First-principles data

r²SCAN predicts that Zr3Nb6C8 (space group P-31m) has a crystallographic density Dx of 7.24 g cm⁻³, an energy relative to competing phases of -19 meV/atom, a cohesive energy Ec of 7.68 eV/atom and an electronic density of states at the Fermi level N(EF) of 0.18 per eV per atom.
When Ca2SiO4 (monoclinic (belite), P21/c) is measured, the density is 3.28 g/cm³. r²SCAN predicts that K2NiF4-type Ca2SiO4 (space group I4/mmm) has a crystallographic density Dx of 3.87 g cm⁻³, an energy relative to competing phases of 157 meV/atom and a cohesive energy Ec of 6.04 eV/atom.
r²SCAN gives Sc3CuGa2 (space group P-3m1) a crystallographic density Dx of 5.15 g cm⁻³, an energy relative to competing phases of 32 meV/atom, a cohesive energy Ec of 4.15 eV/atom and an electronic density of states at the Fermi level N(EF) of 0.56 per eV per atom.
r2SCAN+rVV10 gives HgNa₂Pb (space group Cmcm) a crystallographic density Dx of 6.75 g cm⁻³, an energy relative to competing phases of 27 meV/atom, a cohesive energy Ec of 1.75 eV/atom and an electronic density of states at the Fermi level N(EF) of 0.25 per eV per atom.
r²SCAN predicts that Al₂Au₂Tb (space group P4/nmm) has a crystallographic density Dx of 10.35 g cm⁻³, an energy relative to competing phases of -40 meV/atom and an electronic density of states at the Fermi level N(EF) of 0.40 per eV per atom.
r²SCAN gives Au₈Cu (space group I4/mmm) a crystallographic density Dx of 17.86 g cm⁻³, an energy relative to competing phases of 7 meV/atom, a cohesive energy Ec of 3.45 eV/atom and an electronic density of states at the Fermi level N(EF) of 0.27 per eV per atom.
Experimentally, Ag2BaGeS4 (I-42m) has a density of 4.898 g/cm³ (tetragonal, calculated from X-ray cell). r2SCAN+rVV10 predicts that Ag₂BaGeS₄ (space group I4̄2m) has a crystallographic density Dx of 4.95 g cm⁻³, an energy relative to competing phases of -31 meV/atom and a cohesive energy Ec of 4.04 eV/atom.
r²SCAN gives Ni₆Y₅ (space group Cmmm) a crystallographic density Dx of 6.23 g cm⁻³, an energy relative to competing phases of 3 meV/atom, a cohesive energy Ec of 4.77 eV/atom and an electronic density of states at the Fermi level N(EF) of 0.70 per eV per atom.
r2SCAN+rVV10 predicts that HgSe₄Tb₅ (space group I4/m) has a crystallographic density Dx of 8.82 g cm⁻³, an energy relative to competing phases of -31 meV/atom and an electronic density of states at the Fermi level N(EF) of 0.32 per eV per atom.
Measurements on BMg3N3 (P63/mmc) find a density of 2.4 g/cm³ (hexagonal, Mg3BN3(I), low-pressure phase, calculated from lattice parameters). r²SCAN predicts that low-pressure BMg₃N₃ has a crystallographic density Dx of 2.41 g cm⁻³, an energy relative to competing phases of 16 meV/atom and a cohesive energy Ec of 4.71 eV/atom.
r2SCAN+rVV10 gives O₄Sc₂Zn (space group Fd3̄m) a crystallographic density Dx of 4.42 g cm⁻³, an energy relative to competing phases of 41 meV/atom and a cohesive energy Ec of 6.30 eV/atom.
In the lab, Rh2Si (PbCl2 type, Pnma) shows a density of 9.899 g/cm³ (X-ray density). r²SCAN gives Rh₂Si (space group I4/mcm) a crystallographic density Dx of 9.79 g cm⁻³, an energy relative to competing phases of 140 meV/atom, a cohesive energy Ec of 5.79 eV/atom and an electronic density of states at the Fermi level N(EF) of 0.84 per eV per atom.
r²SCAN gives Ag₈FeGe₃Hg₄O₁₆ (space group C2) a crystallographic density Dx of 7.74 g cm⁻³, an energy relative to competing phases of 80 meV/atom and a cohesive energy Ec of 3.44 eV/atom.
r²SCAN gives Mn₂NZn (space group Cmcm) a crystallographic density Dx of 6.66 g cm⁻³, an energy relative to competing phases of 18 meV/atom, a cohesive energy Ec of 3.57 eV/atom and an electronic density of states at the Fermi level N(EF) of 0.30 per eV per atom.
r²SCAN gives K₃S₃Si (space group C2/m) a crystallographic density Dx of 2.08 g cm⁻³, an energy relative to competing phases of -11 meV/atom and a cohesive energy Ec of 3.64 eV/atom.
r2SCAN+rVV10 predicts that GeSb₄Se₇ (space group P3̄m1) has a crystallographic density Dx of 5.85 g cm⁻³, an energy relative to competing phases of 25 meV/atom and a cohesive energy Ec of 3.10 eV/atom.
r²SCAN gives Dy2Ta3Ge4 (space group P21/c) a crystallographic density Dx of 11.54 g cm⁻³, an energy relative to competing phases of -56 meV/atom and an electronic density of states at the Fermi level N(EF) of 0.42 per eV per atom.
r2SCAN+rVV10 predicts that SeTe₄Zn₅ (space group P3m1) has a crystallographic density Dx of 5.64 g cm⁻³, an energy relative to competing phases of 23 meV/atom and a cohesive energy Ec of 2.68 eV/atom.
r²SCAN gives FeGeV₂ (space group Ama2) a crystallographic density Dx of 7.52 g cm⁻³, an energy relative to competing phases of 70 meV/atom, a cohesive energy Ec of 4.72 eV/atom and an electronic density of states at the Fermi level N(EF) of 0.58 per eV per atom.
r2SCAN+rVV10 predicts that CuHg₂InTe₄ (space group Pmn2₁) has a crystallographic density Dx of 7.00 g cm⁻³, an energy relative to competing phases of 6 meV/atom and a cohesive energy Ec of 2.51 eV/atom.
r²SCAN predicts that hexagonal GaO₃Y (space group P6₃cm) has a crystallographic density Dx of 5.57 g cm⁻³, an energy relative to competing phases of 35 meV/atom and a cohesive energy Ec of 6.06 eV/atom.
r²SCAN gives Mo₄Si₃Ta (space group I4/mcm) a crystallographic density Dx of 9.26 g cm⁻³, an energy relative to competing phases of 56 meV/atom, a cohesive energy Ec of 5.95 eV/atom and an electronic density of states at the Fermi level N(EF) of 0.59 per eV per atom.
GGA-PBEsol predicts that BaCrF4 (space group I4/mcm) has a crystallographic density Dx of 4.43 g cm⁻³.
r²SCAN predicts that MoN₄Sr₃ (space group C2/c) has a crystallographic density Dx of 4.58 g cm⁻³, an energy relative to competing phases of -67 meV/atom and a cohesive energy Ec of 4.90 eV/atom.
r²SCAN gives NiTc₂U (space group I4/mmm) (spin polarization neglected) a crystallographic density Dx of 13.58 g cm⁻³, a cohesive energy Ec of 5.59 eV/atom and an electronic density of states at the Fermi level N(EF) of 1.837 per eV per atom.
r²SCAN predicts that Co₂Mn (space group P3̄m1) has a crystallographic density Dx of 8.08 g cm⁻³, an energy relative to competing phases of 108 meV/atom, a cohesive energy Ec of 4.27 eV/atom and an electronic density of states at the Fermi level N(EF) of 0.59 per eV per atom.
r²SCAN gives V2AlB6 (space group P6/mmm) a crystallographic density Dx of 4.46 g cm⁻³, an energy relative to competing phases of 30 meV/atom and an electronic density of states at the Fermi level N(EF) of 0.27 per eV per atom.
r²SCAN predicts that C₂N₄V₉ (space group P3̄c1) has a crystallographic density Dx of 6.05 g cm⁻³, a cohesive energy Ec of 6.07 eV/atom and an electronic density of states at the Fermi level N(EF) of 0.345 per eV per atom.
r2SCAN+rVV10 gives Br₄LiSc (space group P2/m) a crystallographic density Dx of 3.88 g cm⁻³, an energy relative to competing phases of 12 meV/atom and a cohesive energy Ec of 3.83 eV/atom.
r²SCAN predicts that PdIn12V3O28 (space group P1) has a crystallographic density Dx of 6.61 g cm⁻³, an energy relative to competing phases of 94 meV/atom and a cohesive energy Ec of 4.70 eV/atom.
r²SCAN gives Ga₇InSb₈ (space group F4̄3m) a crystallographic density Dx of 5.53 g cm⁻³, an energy relative to competing phases of 11 meV/atom and a cohesive energy Ec of 2.89 eV/atom.
r²SCAN gives AlAsSr (space group Pnma) a crystallographic density Dx of 4.00 g cm⁻³, an energy relative to competing phases of 65 meV/atom, a cohesive energy Ec of 3.68 eV/atom and an electronic density of states at the Fermi level N(EF) of 0.08 per eV per atom.